DFT results

DFT-PBEsol gives Zn3SnO (Pm-3m) a theoretical density of 7.068 g/cm³, a mean NN distance of 2.311 Å, a length of lattice vector a of 4.268 Å and a mean bond length between the Zn site and its 2 nearest neighbours of 2.134 Å.
DFT-r2SCAN predicts that FeSc4Zr2As2 (Amm2) has a theoretical density of 5.326 g/cm³, a mean NN distance of 2.748 Å, a length of lattice vector a of 3.728 Å, a b of 12.70 Å, a unit cell dimension c of 7.480 Å and an average first-shell bond length around the Sc site of 3.156 Å.
Measurements on unstrained Mo (bcc, Im-3m) find a density of 10.2 g/cm³ (298 K). DFT-r2SCAN predicts that Mo (uniaxial strain ∥ [001]: -2.4%) has a theoretical density of 10.29 g/cm³, a mean NN distance of 2.721 Å, a shortest center-to-vertex distance in the Mo coordination polyhedron of 2.721 Å, a maximum distance from Mo to its first-shell neighbors of 2.721 Å and an avg. transverse strain ε_T of 0.616 %.
DFT-PBEsol gives W2TiCr2N5 (P3m1) (5% unlike-species pairs, P3m1 ordering) a theoretical density of 10.69 g/cm³, a mean NN distance of 2.089 Å, a length of lattice vector a of 2.797 Å and a unit cell dimension c of 27.02 Å.
DFT-r2SCAN predicts that MgZrCo2 (Fm-3m) (+3% biaxial strain in the (110) plane) has a theoretical density of 6.505 g/cm³, a mean NN distance of 2.641 Å, a shortest center-to-vertex distance in the Co coordination polyhedron of 2.640 Å, a maximum distance from Co to its first-shell neighbors of 2.732 Å and an out-of-plane strain normal to (110) of -2.117 %.
DFT-r2SCAN predicts that SnZr3HfO10 (R3m) has a theoretical density of 7.412 g/cm³, a mean NN distance of 2.192 Å, a length of lattice vector a of 3.575 Å, a unit cell dimension c of 44.38 Å and a mean bond length between the Sn site and its 8 nearest neighbours of 2.200 Å.
DFT-r2SCAN gives Al5GaP4Sb2 (Cm) a theoretical density of 3.423 g/cm³, a mean NN distance of 2.417 Å, a length of lattice vector a of 14.96 Å, a b of 4.018 Å, a unit cell dimension c of 9.592 Å and a β (conventional cell) of 105.8 deg.
DFT-r2SCAN gives CuGeP2 (Pmm2) a theoretical density of 4.456 g/cm³ and a mean NN distance of 2.278 Å.
DFT-HSE06 gives Mg2HfTiN4 (P1) a theoretical density of 6.588 g/cm³, a length of lattice vector a of 6.177 Å, a b of 6.187 Å and a unit cell dimension c of 6.904 Å.
DFT-r2SCAN gives CdZrN2 (P3m1) a theoretical density of 6.921 g/cm³, a mean NN distance of 2.192 Å, a length of lattice vector a of 3.347 Å, a unit cell dimension c of 5.731 Å and a mean bond length between the Cd site and its 4 nearest neighbours of 2.299 Å.
DFT-PBEsol gives Ni3La2 (P-3m1) a theoretical density of 6.930 g/cm³, a mean NN distance of 2.485 Å, a length of lattice vector a of 4.058 Å, a unit cell dimension c of 7.625 Å and an average first-shell bond length around the La site of 2.631 Å.
DFT-r2SCAN gives Bi2Ca5OSe (P4/mmm) a theoretical density of 4.874 g/cm³, a mean NN distance of 2.790 Å, a length of lattice vector a of 4.654 Å, a unit cell dimension c of 11.22 Å and an average first-shell bond length around the Ca site of 2.872 Å.
DFT-HSE06 gives PbCsGeO3F (P-6m2) a theoretical density of 5.282 g/cm³, a mean NN distance of 2.084 Å, a length of lattice vector a of 5.989 Å, a unit cell dimension c of 4.856 Å and a mean bond length between the Ge site and its 3 nearest neighbours of 1.680 Å.
HSE06+D3 predicts that AlSBr (P3m1) has a theoretical density of 3.013 g/cm³, a mean NN distance of 2.256 Å, a length of lattice vector a of 3.663 Å, a unit cell dimension c of 6.592 Å and a min. NN distance for Al of 2.226 Å.
DFT-r2SCAN predicts that ZrHf3Se8 (Pmmm) has a theoretical density of 7.482 g/cm³, a mean NN distance of 2.786 Å, a length of lattice vector a of 4.808 Å, a b of 6.560 Å, a unit cell dimension c of 8.855 Å and a mean bond length between the Se site and its 4 nearest neighbours of 2.834 Å.
DFT-r2SCAN predicts that Nb3TiO8 (Pmmm) has a theoretical density of 5.474 g/cm³, a mean NN distance of 2.001 Å, a length of lattice vector a of 2.945 Å, a b of 6.806 Å, a unit cell dimension c of 6.881 Å and a mean bond length between the Ti site and its 6 nearest neighbours of 2.005 Å.